DFT results

BaCuZnIn (space group R3m, #160) by PET-OMAD-S (machine-learned potential) → volume 25 Å³ per atom
HfPd (space group P21/m) by r²SCAN → density of states within about 0.4 eV of the Fermi level 0.600 states/eV per atom
Mg2AlNbO6 (space group R3, #146) by MACE-MPA-0 (machine-learned potential) → shear modulus (Hill average) 84.98 GPa, Young's modulus (Hill average) 218.4 GPa, elastic constant C11 313.6 GPa, elastic constant C12 122.9 GPa, elastic constant C13 95.30 GPa, elastic constant C33 275.9 GPa
CaYAgTe3 (space group Cmcm, #63) by LDA (remark: doubtful: it includes the strain energy of another functional's geometry) → formation energy -1.1 eV per atom
wurtzite AlAs by HSE → calculated smallest direct gap 2.549 eV; vs experiment: AlAs (F-43m): smallest direct gap 3.0 eV (298 K)
NaMgCuF6 (space group P312) by LDA → largest spin moment on one atom 1.063 μB
Ga4Al2As5Sb (space group P3m1) by GFN1-xTB (tight binding) → volume 24 Å³ per atom
TiMo2Pt (space group P42/mmc) by HSE → calculated band gap 0.0 eV
ZnAlAsS (space group R3m), +1% biaxial strain in the (10-10) plane by GGA-PBEsol → lowest optical phonon at the zone centre (negative if imaginary) 69.81 cm⁻¹
CsMnAs (space group P4/nmm) by LDA (remark: not the ground state) → calculated band gap 0.0 eV
VTaRh6 (space group P4/mmm, #123) by r²SCAN → density of states within about 0.2 eV of the Fermi level 0.486 states/eV per atom
Na2YBiTe4 (space group P2/m, #10), biaxially strained by +2% in the (100) plane, cell otherwise fixed by r²SCAN → mean distance to the nearest neighbour 3.178 Å, shortest distance from Na to its first shell of neighbours 3.302 Å, longest distance from Na to its first shell of neighbours 3.353 Å
AuCu5Ga2 (space group I4/mmm) by GGA-PBEsol → formation energy -0.1 eV per atom
In4NAs3 (space group Cm, #8) by r²SCAN → formation energy -0.2 eV per atom
BaAg2TiF8 (space group P2/m, #10), 8 GPa by LDA → calculated smallest direct gap 1.599 eV
La2AsSb (space group P4/mmm) by r²SCAN → density of states within about 0.2 eV of the Fermi level 0.054 states/eV per atom
Ce2AuZnSi2 (space group P-6m2) by r²SCAN (remark: doubtful: the cell isn't fully relaxed) → magnetic moment 0.5 μB per atom
Cd2SnS2Te (space group P3m1, #156), keeping the Cd2ZnS2Te lattice by HSE → calculated band gap 0.8 eV
Ir2InPb (space group P4/mmm, #123) by GGA-PBEsol → elastic Debye temperature 203.5 K
PdIn2 (space group Fm-3m, #225) by PET-OMAD-S (machine-learned potential) → lowest optical phonon at the zone centre (negative if imaginary) 127.4 cm⁻¹
In2Ga2P3Bi (space group Cmm2, #35) by PET-OMAD-S (machine-learned potential) → shear modulus (Hill average) 26.45 GPa, Young's modulus (Hill average) 68.99 GPa, Poisson's ratio (Hill average) 0.304, longitudinal speed of sound in a polycrystal 4.128 km/s, transverse speed of sound in a polycrystal 2.189 km/s, elastic Debye temperature 248.3 K
Ti2TaSn (space group Ama2, #40) by r²SCAN → density of states within about 0.2 eV of the Fermi level 1.377 states/eV per atom
Rb2InBiI6 (space group R3, #146), 1 GPa by HISS+SOC (remark: doubtful: this method may have relaxed the cell to another structure than the given one) → volume 44 Å³ per atom
W4Mo2C3Si3 (space group P3m1) by r²SCAN → lattice constant a 2.974 Å, lattice constant c 19.52 Å, density 11.63 g/cm³, mean distance to the nearest neighbour 2.327 Å